Q: What does harmonic transition-state theory on r2SCAN+rVV10//rev-vdW-DF2 give for the reaction Rh(acac)(cod)* + H* → Rh(cod)* + Hacac* on Rh(111) precovered with 5.1 H per nm² (1.57 nm² cell, Hacac: acetylacetone (enol), acac: acetylacetonate, cod: 1,5-cyclooctadiene) (remark: the same calculation in rev-vdW-DF2 missed its lab check on clean surfaces' barriers; a lower path, on which other bonds change too, may exist; the slab's lower magnetic state isn't used; may be too fast, as any rise to the separated fragments isn't counted)?
A: The log10 of the forward rate coefficient in s⁻¹ per surface site at 200 °C, for unit coverages of the reactants is -0.8, the log10 of the forward rate coefficient in s⁻¹ per surface site at 300 °C, for unit coverages of the reactants is 1.9 and the log10 of the forward rate coefficient in s⁻¹ per surface site at 400 °C, for unit coverages of the reactants is 3.8.

Task: estimate the harmonic transition-state theory on RPBE//rev-vdW-DF2 result for the reaction cyclo[C(CH₃)(SiI₃)CHCHCHCH]* → cyclo[C(CH₃)(SiI₂)CHCHCHCH]* + I* on Si-terminated ZrSi₂(021) (axes c < a < b) (remark: the reactant is unbound in this method, so this means little).
Answer: log10 of the forward rate coefficient in s⁻¹ at 200 °C 8.8, log10 of the forward rate coefficient in s⁻¹ at 300 °C 9.5 and log10 of the forward rate coefficient in s⁻¹ at 400 °C 10.0

Q: What does harmonic transition-state theory on optB88-vdW//rev-vdW-DF2 give for the reaction HI* → H* + I* on Ir(111) precovered with 1.9 (Cp) per nm² (1.61 nm² cell) (remark: the same calculation in rev-vdW-DF2 missed its lab check on clean surfaces' barriers; the layer rearranges into a lower form than its reference; the layer has a lower arrangement that the search missed; counts from the reactant's rearranged layer; the top may be too high, as its layer is in a higher form than the reactant's; the saddle is mainly another motion than the bond's breaking)?
A: The log10 of the forward rate coefficient in s⁻¹ at 200 °C is 9.9, the log10 of the forward rate coefficient in s⁻¹ at 300 °C is 10.3 and the log10 of the forward rate coefficient in s⁻¹ at 400 °C is 10.6.

Task: estimate the harmonic transition-state theory on RPBE//rev-vdW-DF2 result for the surface dissociation step CH₃CH₂NH₂* + * → CH₂CH₂NH₂* + H* on Co/Si-terminated CoSi₂(110).
Answer: log10 of the forward rate coefficient in s⁻¹ at 200 °C 0.2, log10 of the forward rate coefficient in s⁻¹ at 300 °C 2.3, log10 of the forward rate coefficient in s⁻¹ at 400 °C 3.7, log10 of the backward rate constant in site⁻¹ s⁻¹ at 300 °C and unit coverages 4.7 and log10 of the reaction probability per gas-surface collision at 300 °C -10.7

Q: What does harmonic transition-state theory on r2SCAN+rVV10//rev-vdW-DF2 give for the reaction Cu(P(CH3)3)(Cp)* → Cu(P(CH3)3)* + (Cp)* on Al-terminated θ-CuAl2(001) precovered with 15.9 Al per nm² (1.83 nm² cell) (remark: the same calculation in rev-vdW-DF2 missed its lab check on clean surfaces' barriers; an adsorbed state may be short-lived; the saddle has no imaginary mode on a rigid slab; the saddle is mainly another motion than the bond's breaking; may be too fast, as any rise to the separated fragments isn't counted)?
A: The log10 of the forward rate coefficient in s⁻¹ at 200 °C is 10.4, the log10 of the forward rate coefficient in s⁻¹ at 300 °C is 10.7 and the log10 of the forward rate coefficient in s⁻¹ at 400 °C is 11.0.

Q: What does harmonic transition-state theory on r2SCAN+rVV10//rev-vdW-DF2 give for SiH₂Cl₂(a) → SiHCl₂(a) + H(a) on Si-terminated NbSi₂(101̄2) predosed to a coverage of 6.5 Br atoms/nm² (1.53 nm² cell) (remark: the same calculation in rev-vdW-DF2 missed its lab check on clean surfaces' barriers; the surface itself rearranges; an adsorbed state may be short-lived; the layer rearranges into a higher form than its reference, and a lower one may exist)?
A: The log10 of the forward rate coefficient in s⁻¹ at 200 °C is -1.8, the log10 of the forward rate coefficient in s⁻¹ at 300 °C is 0.5 and the log10 of the forward rate coefficient in s⁻¹ at 400 °C is 2.1.

Q: What does harmonic transition-state theory on rev-vdW-DF2 give for the reaction Ti(CH3)2Cp2* → Ti(CH2)(CH3)Cp2* + H* on N/Ti-terminated TiN(100) (remark: this method missed its lab check on barriers)?
A: The log10 of the forward rate coefficient in s⁻¹ at 200 °C is -0.2, the log10 of the forward rate coefficient in s⁻¹ at 300 °C is 1.8, the log10 of the forward rate coefficient in s⁻¹ at 400 °C is 3.2, the log10 of the backward rate constant in site⁻¹ s⁻¹ at 300 °C and unit coverages is 9.7 and the log10 of the reaction probability per gas-surface collision at 300 °C is -8.2.

Q: What does harmonic transition-state theory on RPBE//rev-vdW-DF2 give for the reaction Mo(N(CH3)2)4* → Mo(N(CH3)2)3* + N(CH3)2* on Mo(321) precovered with 10.8 O per nm² (1.67 nm² cell) (remark: the layer rearranges into a higher form than its reference, and a lower one may exist; the barrier may be far too high, as the path may not begin at the reactant's lowest pose; may be too fast, as any rise to the separated fragments isn't counted)?
A: The log10 of the forward rate coefficient in s⁻¹ at 200 °C is 4.9, the log10 of the forward rate coefficient in s⁻¹ at 300 °C is 6.3 and the log10 of the forward rate coefficient in s⁻¹ at 400 °C is 7.3.

Task: estimate the harmonic transition-state theory on optB88-vdW//rev-vdW-DF2 result for the surface dissociation step CH₃CHC* + * → CH₂CHC* + H* on Si/Ti-terminated Ti₅Si₃(0001) (remark: the same calculation in rev-vdW-DF2 missed its lab check on barriers; the program warned about an electronic state; the barrier may be too low, as DFT didn't follow the whole path).
Answer: log10 of the forward rate coefficient in s⁻¹ at 200 °C 7.3, log10 of the forward rate coefficient in s⁻¹ at 300 °C 8.3, log10 of the forward rate coefficient in s⁻¹ at 400 °C 9.1 and log10 of the backward rate constant in site⁻¹ s⁻¹ at 300 °C and unit coverages -0.7

Task: estimate the harmonic transition-state theory on rev-vdW-DF2 result for the dissociation of adsorbed SiCl₂F₂ into adsorbed SiCl₂F and F on Ni/Si-terminated NiSi(010) (b < a < c setting) (remark: this method missed its lab check on barriers; the path may rise further; only an estimate, as no saddle converged).
Answer: log10 of the forward rate coefficient in s⁻¹ at 200 °C 3.6, log10 of the forward rate coefficient in s⁻¹ at 300 °C 5.1, log10 of the forward rate coefficient in s⁻¹ at 400 °C 6.1, log10 of the backward rate constant in site⁻¹ s⁻¹ at 300 °C and unit coverages -2.9 and log10 of the reaction probability per gas-surface collision at 300 °C -8.6

Task: estimate the harmonic transition-state theory on RPBE//rev-vdW-DF2 result for the elementary step WF₆* + Zn* → WF₅* + ZnF* on W(110) (remark: an adsorbed state has a lower form, perhaps behind a barrier; only an estimate, as no saddle converged; further bonds break past the saddle).
Answer: log10 of the forward rate coefficient in s⁻¹ per surface site at 200 °C, for unit coverages of the reactants 9.0, log10 of the forward rate coefficient in s⁻¹ per surface site at 300 °C, for unit coverages of the reactants 9.4 and log10 of the forward rate coefficient in s⁻¹ per surface site at 400 °C, for unit coverages of the reactants 9.7

Task: estimate the harmonic transition-state theory on RPBE//rev-vdW-DF2 result for SiHCl₃(ads) → SiHCl₂(ads) + Cl(ads) over Si-precovered (14.4 per nm²) Ru/Si-terminated RuSi(110) of the CsCl type (0.97 nm² cell) (remark: the surface itself rearranges; the reactant is unbound in this method, so this means little).
Answer: log10 of the forward rate coefficient in s⁻¹ at 200 °C 2.0, log10 of the forward rate coefficient in s⁻¹ at 300 °C 3.8 and log10 of the forward rate coefficient in s⁻¹ at 400 °C 5.1